compound & symmetry & system & functional & remark & result \\
\hline
orthorhombic CsMgH$_3$ & - & - & r²SCAN & - & E$_{form}$ -0.34 eV/atom \\
(001)-oriented CsZnInAs$_2$ surface & No. 119 & - & r2SCAN+rVV10 & may be polar & surface energy per unit area 0.77 J m⁻² \\
Li3Nd3Te2O12 & Ia-3d & - & r²SCAN & - & E$_{form}$ -2.53 eV/atom \\
RaMnO$_3$ & No. 194 & temperature: 300 & Boltzmann equation in r2SCAN & - & r2SCAN average phonon linewidth-to-frequency ratio at 300 K 1.5 %; Wigner coherence term as a fraction of the total lattice thermal conductivity at 300 K (r2SCAN, Boltzmann transport) 0.94 % \\
ScZrSb2 & P4/mmm & - & r2SCAN+rVV10 & - & cell volume per atom 24.8 A^3/atom \\
GaCrVO4Cl & P-1 & - & r2SCAN+U & - & bulk modulus B$_0$ 96 GPa \\
Ti$_2$V$_4$C$_5$ & No. 166 & - & r²SCAN & - & ρ 5.50 g/cc; decomposition energy ΔE$_d$ (compound minus competing phases) 66 meV/atom; cohesive energy per atom 6.71 eV/atom; electronic density of states at the Fermi level N(E$_F$) 0.40 per eV per atom \\
BeAl$_2$Se$_4$ & No. 62 & - & r2SCAN+rVV10 & - & ρ 4.59 g/cc; decomposition energy ΔE$_d$ (compound minus competing phases) 51 meV/atom; cohesive energy per atom 4.11 eV/atom \\
(211)-oriented Ra$_2$Sn surface & No. 225 & - & r²SCAN & - & surface energy per unit area 0.50 J m⁻² \\
(100)-oriented NbW$_5$B$_3$ surface & No. 46 & - & r2SCAN+rVV10 & - & surface energy per unit area 3.32 J m⁻² \\
BiAsO$_3$ & No. 2 & - & r2SCAN+D4 & - & wavenumber of the lowest optical phonon at the Γ point 58 cm^-1; wavenumber of the highest vibrational mode at the Brillouin zone center with TO–LO splitting 781 cm^-1 \\
Bi$_2$O$_3$ & No. 167 & - & r²SCAN & - & high-frequency dielectric constant ε$_∞$ (r2SCAN) 6.20 \\